{"formula": "Si(001)-(2×1) surface terminated with hydrogen except at the reaction site", "case": "band of the wag of BH2 bonded to two Si (one mode per cell) at the reacting site after the step B2H6(g) → BH3* + BH3(g) (at the two atoms of one dimer (bare Si and bare Si)), 2.4 nm² per periodic cell", "xc": "rev-vdW-DF2", "remark": "the product may have lower forms", "harmonic frequency ω [cm-1]": 730}
{"formula": "Q³ α-cristobalite SiO2(101) surface (4.9 SiOH nm⁻²)", "case": "band of the bend of CH bonded to two C and Hf (mixed with the rock of CH3 bonded to N; the 2nd highest in wavenumber of 5 such; 2 modes per cell) at the reacting site before the step O-Hf(C5H5)(NMe2)2* → O-HfH(C5H5)(NMe2)* + MeN=CH2 (earlier: HfCp(NMe2)3 binds at O-H and loses NMe2 as HNMe2), 1.6 nm² per periodic cell", "xc": "rev-vdW-DF2", "remark": "such values missed their lab check in r2SCAN+rVV10", "harmonic vibrational frequency (intensity-weighted average) [cm-1]": 1057}